First-principles data

## α-cristobalite SiO2(101) surface with 4.9 single silanol groups per nm², S atom (in Cl3HSW; bonded to H and W) of the adsorbed product of the step O-WCl4* + H2S → O-WCl3(SH)* + HCl (earlier: WCl5 binds at O-H and loses Cl as HCl), coverage 0.61 per nm²
HSE06 ΔSCF on r²SCAN+rVV10 geometries results
remark: its lab check passed, but had no case like this; the product may have lower forms
S 2p3/2 core ionization energy (relative to the vacuum level of the surface with no adsorbate, calibrated using one experimental peak): 169.21 eV